DFT results

When GaAl5P3As3 (Cm) is calculated with PET-OMat-S (machine-learned potential), the bulk modulus B_0 is 73 GPa.
We ran PET-OMat-S (machine-learned potential) on tetragonal Zr₂GeSiS₂ (P4̄m2) and found that its bulk modulus B_0 is 120 GPa.
We ran SevenNet-0 (machine-learned potential) on rhombohedral BiRuSc₂O₆ (R3) and found that its bulk modulus B_0 is 131 GPa.
When rhombohedral ScInSe₃ (R3̄c) is calculated with SevenNet-l3i5 (machine-learned potential), the bulk modulus B_0 is 46 GPa.
When cubic sulphur (S) (Pm3̄m) is calculated with DFT (PBE), the bulk modulus B_0 is 85 GPa. Measurements on S (orthorhombic, Fddd) find a bulk modulus of 7.7 GPa.
When spinel In₂NiO₄ is calculated with PET-OMat-S (machine-learned potential), the bulk modulus B_0 is 137 GPa.
When cubic Cd₂Pt (Fm3̄m) (on the lattice of PtGa2) is calculated with MACE-MPA-0 (machine-learned potential), the bulk modulus B_0 is 252 GPa.
When trigonal titanium(IV) sulfide (TiS₂) (P3̄m1) (on the lattice of SnS2) is calculated with vdW-DF-C09, the bulk modulus B_0 is 10 GPa. When unstrained TiS2 (P-3m1) is measured, the bulk modulus is 45.9 GPa.
When trigonal Zn₂Cd₂S₃Se (P3m1) is calculated with PET-OMAD-S (machine-learned potential), the bulk modulus B_0 is 64 GPa.
When rhombohedral Al₃Ga₄P₃As₄ (R3m) is calculated with PET-MAD-S 1.6 (machine-learned potential), the bulk modulus B_0 is 71 GPa.
When monoclinic In₅PAs₂Sb₂ (Cm) is calculated with MACE-MPA-0 (machine-learned potential), the bulk modulus B_0 is 47 GPa.
When YPb2NbO6 (Amm2) is calculated with MACE-MPA-0 (machine-learned potential), the bulk modulus B_0 is 68 GPa.